First-principles data

Q: What does HSE06 (relaxed in HSE06) give for H interstitial in amorphous In-Ga-Zn-O (In:Ga:Zn = 3:1:2) (remark: a learned potential made the glass; not checked against measurements; some of its traps are shallow in r2SCAN, and may ionise in a larger cell)?
A: The std. dev. across sites of the relative energy of OH with two neighboring trapped electrons vs. the hydride (charge -1) is 0.44 eV.

Task: estimate the LDA result for wurtzite GaN with 8.33% Ca and 8.33% Ti on the cation sublattice ((0001) film, +2% epitaxial strain, one Ga₄₀Ca₄Ti₄N₄₈ SQS supercell, single-domain state) (remark: not checked against measurements).
Answer: piezoelectric coefficient e33 1.53 C/m², piezoelectric coefficient e31 -0.22 C/m², piezoelectric coefficient e15 -0.20 C/m² and e31,f piezoelectric coefficient of a substrate-clamped film -0.79 C/m²

Q: What does r2SCAN+rVV10//rev-vdW-DF2 give for gaseous ZnC10H23NO in the saturated vapor over solid Zn2(C8H18NO)2(Et)2 (C8H18NO has SMILES CC(CN(C)C)C(C)(C)[O-]) (P21/c molecular crystal with 2 formula units in the primitive unit cell) (remark: the same calculation in rev-vdW-DF2 missed its lab check on differences between like compounds; melting and decomposition are ignored)?
A: The mole fraction x at the 1 Torr vapor-pressure temperature is 0.00029.

Q: What does HSE06 give for the arsenic interstitial in h-BN (remark: a lower state may be missing; a further charge may be stable; this method missed its lab check)?
A: The q_min (lowest stable charge state) is -2 e.

Task: estimate the r²SCAN result for nitrogen vacancy near the interface of silicon (111) with Si₃N₄ (d = 5.1 Å from interface 2 into a-Si₃N₄, local coordination 3 × Si) (remark: one site in one model; one charge is only metastable; not converged with the cell's size; the same calculation in HSE06 missed its lab check).
Answer: defect level (+1/0) above EV of silicon 1.45 eV and defect level (+1/-1) above EV of silicon 0.84 eV

Q: What does r2SCAN+rVV10 give for the etch step (*Si)SiCl3 + HCl(g) → *SiH + SiCl4(g) (HCl breaking the last Si-Si back bond; once the site has reacted with 2 Cl2; Ge in place of one of the site's Si neighbours) on dimer-reconstructed Si(100)-(2×1) surface with each dimer atom capped by one Cl (surface unit cell of 1.18 nm²) (remark: includes the strain of a crowded layer)?
A: The zero-point energy correction to the pre-reaction adsorption energy is 0.03 eV.

Task: estimate the TASK result for missing O atom near the interface of amorphous HfO₂ with amorphous In₃GaZn₂O₈ (distance to interface 2 = 0.7 Å, in a-In₃GaZn₂O₈, nearest neighbors 1 × Hf, 3 × In) (remark: one site in one model; a metastable level in HSE06; the glass itself may hold the carrier; the same calculation in HSE06 missed its lab check).
Answer: +1/0 trap level above the valence band edge of amorphous In₃GaZn₂O₈ 1.44 eV

Task: estimate the ωB97M-V/SMD//B3LYP-D4 result for the hydrolysis of the Si–Cl bond of SiH₃-Cl in water (model with 3 extra explicit waters, reacting associatively in pure water) (remark: this method missed its lab check; no saddle was found, so a constrained structure stands in for it).
Answer: Gibbs free energy of the first transition state (Si-O bond formation) relative to the separated reactants at 25 °C 20.7 kJ mol⁻¹

Task: estimate the RPBE//rev-vdW-DF2 result for CH₃OH* → CH₃O* + H* on Ir(111) precovered with 13.6 F/nm² (1.03 nm² surface supercell).
Answer: reaction barrier measured from the adsorbed reactant 1.77 eV, Ea,rev (from separately adsorbed products) 0.51 eV and coverage-induced shift of the transition-state energy from its clean-surface value, both relative to the gas phase 0.10 eV

Q: What does r2SCAN-D4//ωB97X-D3(BJ) give for the gas-phase dissociative ionization e⁻ + FeCpCl → FeCp⁺ + Cl + 2 e⁻ (remark: not checked against measurements)?
A: The thermodynamic threshold (T = 0 K) is 11.46 eV.

Q: What does r2SCAN+rVV10 give for the reaction SiH4(g) → SiH3* + H* (dissociative adsorption) at the two atoms of one dimer (bare Si and bare Si) on clean, fully strained Si₀.₅Ge₀.₅(001)-2×1, lattice-matched in plane to Si (strain −2.0%) (surface cell area 2.36 nm²) (remark: one random arrangement of the alloy)?
A: The bond distance of the new Si-Si bond in the product state is 2.33 Å and the length of the newly formed H-Si bond in the product is 1.49 Å.

Q: What does r2SCAN + a Boltzmann size-effect model give for L10 MgIn ((110)-oriented single crystal, current in the (110) plane at 90° to [001], completely diffuse boundary scattering at the surfaces) (remark: not checked against measurements; its bulk resistivity comes from a calculation that missed its lab check)?
A: The square-wire resistivity at 295 K and 5 nm linewidth is 25.4 uOhm cm, the square-wire resistivity at 295 K and 10 nm linewidth is 14.9 uOhm cm and the square-wire resistivity at 295 K and 20 nm linewidth is 9.66 uOhm cm.

Q: What does HSE06 on r2SCAN geometries give for an O atom (neighbours Zn at 2.00 Å (which has 4 O), Zn at 2.04 Å (5 O), In at 2.10 Å (4 O), In at 2.24 Å (6 O); H at 2.29 Å; 2.29 Å from the defect) at an O vacancy holding two H (charge +1; as two H on metals; the missing O was bonded to 2 In and 2 Zn; nearest metals Zn at 1.9 Å, In at 2.1 Å, In at 2.3 Å, Zn at 3.0 Å and Zn at 3.4 Å) in amorphous In-Zn mixed oxide with a molar In-to-Zn ratio of 1:2 (remark: a learned potential made the glass; this form is never the stable one in HSE06)?
A: The spin-up minus spin-down s-electron count in the atomic PAW sphere is 0.005 electrons and the p-orbital spin population in the atom's PAW sphere is 0.105 electrons.

Task: estimate the harmonic transition-state theory on rev-vdW-DF2 result for CH₃C(CH₃)NH(ads) → CH₃C(CH₃)N(ads) + H(ads) on CoSi(100) with mixed Co/Si termination (remark: this method missed its lab check on barriers).
Answer: log10(k1/s⁻¹), forward step, T = 200 °C 4.1, log10(k1/s⁻¹), forward step, T = 300 °C 5.9, log10(k1/s⁻¹), forward step, T = 400 °C 7.2, log10 of the reverse rate coefficient in s⁻¹ per surface site at 300 °C, for unit coverages of the reacting species 4.5 and log10 γ at 300 °C, γ = reaction probability per gas-surface collision 0.0

Task: estimate the r2SCAN-D4//PBE0-D3(BJ) result for the gas-phase reaction Al(C2H5)2(dmap) → Al(CH3N(CH2)CH2CH(CH3)O)(C2H5) + C2H6 (dmap: 1-dimethylamino-2-propoxide) (remark: the same calculation in ωB97M-V missed its lab check on main-group barriers).
Answer: activation enthalpy ΔH‡ at 298 K, one step 206.2 kJ mol⁻¹

Q: What does harmonic transition-state theory on RPBE//rev-vdW-DF2 give for the reaction CH2CCH2* → CH2C* + CH2* on Cu(111)?
A: The log10 of the reverse rate coefficient in s⁻¹ per surface site at 300 °C, for unit coverages of the reacting species is 9.7 and the log10 γ at 300 °C, γ = reaction probability per gas-surface collision is -18.1.